[DFT (r2SCAN)] BeCdSn2As4 in I-4, #82: volume per atom = 25.1 Å^3/atom
[DFT (r2SCAN)] Y6C3Te2 in C2/m, #12, (10-1) face: γ_surf = 0.73 J m⁻²
[r2SCAN+U] CaMnSnO4 in Pmc21: density ρ = 5.38 g/cc, formation energy with respect to competing phases = 18 meV/atom
[PBEsol, with HSE06's band energies] B3 BeTe, carriers: electrons: μe (best axis, full e–ph matrix elements) = 390 cm² V⁻¹ s⁻¹, electron weighted mobility μw (mobility × DOS mass^(3/2)) = 390 cm² V⁻¹ s⁻¹, electron momentum scattering time = 83 fs, thermopower magnitude at an electron density of 10¹⁸ cm⁻³ from the same model = 430 uV/K, acoustic-phonon resistivity share ρac/ρ for electrons (nearest 5%) = 35 %, m*_DOS (electrons, HSE06 bands) = 0.99 m_0